Simulation summary

| Crystal | System | Functional | Remark | Result |
|---|---|---|---|---|
| Ag in place of one Si atom 4.4 Å below the Si-terminated tetragonal WSi2(112) surface | - | r2SCAN+rVV10 on rescaled rev-vdW-DF2 geometries | the same calculation in rev-vdW-DF2 missed its lab check on pure metals | energy to replace one silicon atom with silver using the elemental solids as reservoirs 3.16 eV |
| single C-for-Si substitution in the terminating Si plane of CoSi$_{2}$(111) | - | r2SCAN+rVV10 on rescaled rev-vdW-DF2 geometries | the same calculation in rev-vdW-DF2 missed its lab check on pure metals; the thin clean slab is slightly more stable with its upper planes slid | ΔE$_{sub}$ for C replacing Si, with μ(C) = E(CH$_{4}$, gas) − 2 E(H$_{2}$, gas) and μ(Si) = E(solid Si) per atom 3.88 eV |
| F in place of one Zr atom 1.1 Å below the Si-terminated ZrSi2(021) surface | axes c < a < b, F relaxes off the site | rev-vdW-DF2 | this method missed its lab check on pure metals; metastable, as the impurity lies over 1 eV lower away from the site | incorporation energy of F in place of Zr (F supplied by gaseous HF minus ½ H$_{2}$, displaced atom going to crystalline Zr) 4.20 eV; segregation energy E$_{seg}$ with respect to the same type of site at a depth of 4.6 Å (negative if this site is favoured) -0.32 eV |
| Cl substituting for one Ru atom 2.3 Å beneath the stepped Ru(10-15) surface | - | r2SCAN+rVV10 on rescaled rev-vdW-DF2 geometries | the same calculation in rev-vdW-DF2 missed its lab check on pure metals; metastable, as the impurity lies over 1 eV lower away from the site | incorporation energy of Cl in place of Ru (Cl supplied by gaseous HCl minus ½ H$_{2}$, displaced atom going to crystalline Ru) 4.30 eV; segregation energy E$_{seg}$ with respect to the same type of site at a depth of 3.9 Å (negative if this site is favoured) -0.16 eV |